Computed values

BEEF-vdW predicts that ZrPo(10-10) in P6_3/mmc, hexagonal (thickness t = 16.3 Å) (remark: doubtful: it includes the strain energy of another functional's geometry) has a γ_surf of 0.63 J m⁻². PET-OMAD-S (machine-learned potential) predicts that SrCaAg2As2(11-20) in P-3m1, trigonal (thickness t = 8.9 Å) has a γ_surf of 0.75 J m⁻². HSE12s predicts that Co2Cu5(001) in C2/m, monoclinic (thickness t = 7.6 Å) (remark: doubtful: it includes the strain energy of another functional's geometry) has a γ_surf of 1.50 J m⁻². GGA-PBEsol gives the (100) surface of TiCo5 in Cmmm (7.0 Å film) (remark: doubtful) a γ_surf of 2.97 J m⁻². r²SCAN predicts that PbTe2(100) in I4/mcm, tetragonal (thickness t = 10.3 Å) has a γ_surf of 0.29 J m⁻². MACE-MPA-0 (machine-learned potential) gives the (100) surface of MoSi2-type Au2Al in I4/mmm (8.3 Å film) a γ_surf of 1.07 J m⁻². MS0 predicts that FrRbO4(010) in C2/m, monoclinic (thickness t = 8.5 Å) (remark: doubtful: it includes the strain energy of another functional's geometry) has a γ_surf of 0.24 J m⁻². HSE06 predicts that a (100)-oriented surface of stannous sulfide (SnS) in P4/nmm, tetragonal (thickness t = 10.4 Å) (remark: doubtful: it includes the strain energy of another functional's geometry) has a γ_surf of 0.16 J m⁻².